DFT results

At the r²SCAN level, the barium osmium iridium boride BaOsIrB2 (I-4m2) shows a net moment of 0.0 μB per atom.
At the r2SCAN+U level, the (0001) surface of LiCr(TeO3)2 (P3) shows a surface energy of 0.8 J/m².
According to r²SCAN, the (100) surface of Cu2InAlSeS3 (P1) has a surface energy of 0.5 J/m².
According to r²SCAN, Hf2Ra2Si3O12 (P213) has an energy of formation of -3.4 eV per atom.
At the r²SCAN level, the (100) surface of AuZn2 (Pnma) shows a work function of 4.4 eV.
According to HSE06, Zn4B6O12Se (I-43m) has an energy of formation of -2.2 eV per atom.
According to r2SCAN+rVV10, the sodium uranium oxide Na4UO5 (I4/m) has a bulk modulus of 64 GPa.
At the r2SCAN+rVV10 level, intermetallic ZnGaAl2 (R3m) shows a volume of 16 Å³ per atom.
According to HSE06, Bi2Al9CaSb7Te (R3m) has a calculated least direct gap of 0.79 eV.
At the Boltzmann equation in PET-OMat, on a structure that the potential relaxed and DFT didn't level, VSnBO4 (Pnma) (temperature: 300) shows a share of the lattice thermal conductivity that is tunnelling between modes at 300 K by the Boltzmann equation in a learned potential of 6.92 %, a share of the heat-carrying phonons' scattering that is by four-phonon collisions at 300 K by the Boltzmann equation in a learned potential of 5.5 %, a free path beyond which half of the heat is carried at 300 K by the Boltzmann equation in a learned potential of 52.8 nm, a lattice thermal conductivity along a at 300 K by the Boltzmann equation in a learned potential of 3.90 W/(m K), a lattice thermal conductivity along b at 300 K by the Boltzmann equation in a learned potential of 5.89 W/(m K) and a lattice thermal conductivity along c at 300 K by the Boltzmann equation in a learned potential of 4.68 W/(m K).
According to r2SCAN+rVV10, from the elastic constants, the cesium rubidium indium antimonide CsRbInSb2 (Pnma) has a longitudinal sound speed of a polycrystal of 2.22 km/s, a shear sound speed of a polycrystal of 1.17 km/s and a Debye temperature from the elastic constants of 111 K.
At the phonons alone in r2SCAN, at 300 K level, Ti6B2C3O2 (R-3m) shows a mean free path of electrons at 300 K in r2SCAN of 9.3 nm.